First-principles data

Task: estimate the r2SCAN on HSE06 geometries result for a nearest-neighbor B_Al–N_i pair in AlN (aluminium nitride) (charge 0, spin 1/2, about Cs symmetry, nucleus: Al with 5 N at 1.92 to 2.07 Å, 2.07 Å from the atom with the most spin) (remark: the isotropic part lacks core polarization).
Answer: ²⁷Al Fermi contact coupling A_iso -10.9 MHz and ²⁷Al anisotropic hyperfine constant b (A∥ = a + 2b) 0.47 MHz

Q: What does hybrid DFT (HSE06) give for Mg on Al's site next to Mg on Al's site in α-Al2O3 [R-3c] (charge 0, spin 1, about Ci symmetry, nucleus: Al with 6 O at 1.83 to 1.98 Å, 1.96 Å from the atom with the most spin, mean of 2 alike) (remark: the isotropic part lacks core polarization)?
A: The ²⁷Al Fermi contact coupling A_iso is -6.59 MHz and the ²⁷Al anisotropic hyperfine constant b (A∥ = a + 2b) is 0.52 MHz.